Calculated properties

## (001) facet of monoclinic ZrO₂ hydroxylated to 7.5 bridging OH sites per nm², band of the antisymmetric C-H stretch of CH3 bonded to Si (6 modes per cell) at the reacting site after the step O-H* + SiMe3(NMe2) → O-SiMe3* + HNMe2, cell area 1.1 nm²
rev-vdW-DF2 results
remark: the product may have lower forms
mean length of the stretching bonds: 1.103 Å